Simulation summary

* methylated amorphous SiO2 (a model of SiOCH), with 2.8 Si-CH3 and 1.4 OH per nm², reaction CCTBA → Co2(CO)5(C6H10)* + CO (CCTBA = dicobalt hexacarbonyl tert-butylacetylene) at a full inhibitor layer of (dimethylamino)trimethylsilane (bound by SiMe3(NMe2) + H* → SiC3H9* + C2H7N; 0.7 per nm²), 1.45 nm² cell: r2SCAN+rVV10 (remark: one patch of a glass that a learned potential made; the slab may have a lower form) reacting Co-O distance at the transition state 2.21 Å, reacting Co-C distance at the transition state 2.64 Å